We ran r2SCAN meta-GGA on a Hf dopant on a Cd site in zincblende CdTe (q = +2) (remark: such values missed their lab check, which had only other elements) and found that its initial-state Te 3d binding-energy shift from the perfect crystal (mean over 4 atoms 2.8 Å from the defect's centre) is 0.75 eV and its initial-state Cd 3d binding-energy shift from the perfect crystal (mean over 11 atoms 4.7 Å from the defect's centre) is 0.58 eV.